Computed values

Ga-doped polar orthorhombic ZrO2 (Pca2₁) with Ga on 6.25% of cation sites and charge-compensating vacancies on 1.56% of O sites, (001) film, in-plane biaxial strain 0%, a single quasi-random Zr30Ga2O63 configuration | GGA-PBEsol (remark: not checked against measurements) | mean static relative permittivity at constant strain: 29.2 | κ along the surface normal of the film (static, fixed strain): 35.9 | one third of the trace of the optical dielectric tensor: 5.44 | κ along the long axis a (static, fixed strain): 22.5 | ε_b at fixed strain (static): 29.3 | polar-axis (c) static dielectric constant, strain-clamped: 35.9
gaseous MgBr⁺, singlet, cation of: magnesium monobromide | ωB97X-D3(BJ) | internuclear separation R(Mg–Br): 2.242 Å
adsorbed H2 on Mo(110) with preadsorbed CH2CHCH2 at 1.8 per nm², surface cell area 1.12 nm² | rev-vdW-DF2 (remark: this method missed its lab check on clean surfaces) | ΔE_ads (negative for stable adsorption): -0.39 eV
hydrogenated amorphous silicon carbide (a-SiC:H, 42 at.% H, Si40C44H60 cell), reaction Si-C + HF → Si-F + H-C of one molecule with one Si-C bond, at one 1.89 Å bond picked as typical, with the attacked Si bonded to 4 C, and the leaving C to 2 H and 2 Si at angles of 105°, 107° and 115° to the bond, in the product | r2SCAN+rVV10 (remark: the glass is a bond-switching model) | distance between the attacked Si and the leaving C: 3.87 Å | internuclear distance r between the attacked silicon and the fluorine of the attacking molecule: 1.64 Å | distance between the F of the molecule and the transferred H: 3.46 Å | distance between the leaving-group carbon and the transferring hydrogen: 1.10 Å